{"formula": "CmNi", "sg": "Cmcm", "xc": "r2SCAN", "incompressibility [GPa]": 76}
{"formula": "Mg₈Fe₂O₁₁", "sg": "C222", "xc": "r2SCAN", "incompressibility [GPa]": 164}
{"formula": "CaNiPd₆", "sg": "Fm3̄m", "xc": "r2SCAN", "incompressibility [GPa]": 140}
{"formula": "Ti₃TaC", "sg": "C2/m", "xc": "r2SCAN", "incompressibility [GPa]": 162}
{"formula": "SrAcFeReO₆", "sg": "P4/mmm", "xc": "r²SCAN+U", "incompressibility [GPa]": 182}
{"formula": "Ni₂CdPb", "sg": "Fm3̄m", "xc": "r²SCAN+rVV10", "incompressibility [GPa]": 120}
{"formula": "beryllium silicate (Be₂SiO₄)", "sg": "I4̄2d", "xc": "r2SCAN", "incompressibility [GPa]": 205, "expt.": "Be2SiO4 (phenacite, R-3): bulk modulus = 212.8 GPa (single crystal, 298 K, adiabatic)"}
{"formula": "Fe₂MoO₆", "sg": "C2", "xc": "r²SCAN+U", "incompressibility [GPa]": 33}
{"formula": "Cr₄CH₃", "sg": "R3̄m", "xc": "r2SCAN", "incompressibility [GPa]": 117}
{"formula": "iron(II) molybdate (FeMoO₄)", "sg": "Cmmm", "xc": "r²SCAN+U", "incompressibility [GPa]": 225}
{"formula": "Mo2Mn4Zn3Ga2Al2B2", "sg": "Cmmm", "xc": "r2SCAN", "incompressibility [GPa]": 116}
{"formula": "MnPdZn", "sg": "P4/mmm", "xc": "r2SCAN", "incompressibility [GPa]": 122}